Computed values

When Mg5ZnO6 in P-3m1 (at 5 GPa) is calculated with r2SCAN, the isotropic average of the lattice thermal conductivity tensor at 300 K is 20.64 W/mK, the κ_L perpendicular to c at 300 K is 25.00 W/mK, the κ_L along the c axis at 300 K is 11.90 W/mK and the average lattice thermal conductivity of the isotopically pure crystal at 300 K is 22.24 W/mK.

We ran PET-OMat-S (machine-learned potential) on ordered Ga0.5Al0.5N in R3m and found that its isotropic average of the lattice thermal conductivity tensor at 300 K is 130.1 W/mK, its κ_L perpendicular to c at 300 K is 145.1 W/mK, its κ_L along the c axis at 300 K is 100.2 W/mK and its average lattice thermal conductivity of the isotopically pure crystal at 300 K is 139.5 W/mK.

When Te2Se in R3m (at 1.5 GPa) is calculated with r2SCAN+D3(BJ) (remark: doubtful: two programs disagree under rev-vdW-DF2), the isotropic average of the lattice thermal conductivity tensor at 300 K is 2.591 W/mK, the κ_L perpendicular to c at 300 K is 3.179 W/mK, the κ_L along the c axis at 300 K is 1.414 W/mK and the average lattice thermal conductivity of the isotopically pure crystal at 300 K is 2.609 W/mK.

We ran PET-OMAD-S (machine-learned potential) on ordered Ga0.5Al0.5BN2 in R3m (-0.5% biaxial strain in the (0001) plane) and found that its isotropic average of the lattice thermal conductivity tensor at 300 K is 43.86 W/mK, its κ_L perpendicular to c at 300 K is 54.69 W/mK and its average lattice thermal conductivity of the isotopically pure crystal at 300 K is 45.98 W/mK.

We ran r2SCAN on LiTiPdIn in F-43m and found that its isotropic average of the lattice thermal conductivity tensor at 300 K is 8.918 W/mK and its average lattice thermal conductivity of the isotopically pure crystal at 300 K is 9.153 W/mK.

We ran r2SCAN on Zn4HgS5 in R3m (remark: doubtful) and found that its isotropic average of the lattice thermal conductivity tensor at 300 K is 2.986 W/mK, its κ_L along the c axis at 300 K is 0.911 W/mK and its average lattice thermal conductivity of the isotopically pure crystal at 300 K is 3.111 W/mK.

We ran PET-OMAD-S (machine-learned potential) on polar orthorhombic hafnium(IV) oxide in Pca2_1 and found that its isotropic average of the lattice thermal conductivity tensor at 300 K is 10.39 W/mK and its average lattice thermal conductivity of the isotopically pure crystal at 300 K is 10.42 W/mK. As measured, HfO2 (phase not stated) has a thermal conductivity of 1.73 W/(m K) (ceramic).

When ordered Ge0.5Si0.5O2 in Pmmm is calculated with PET-MAD-S 1.6 (machine-learned potential), the isotropic average of the lattice thermal conductivity tensor at 300 K is 38.27 W/mK and the average lattice thermal conductivity of the isotopically pure crystal at 300 K is 39.96 W/mK.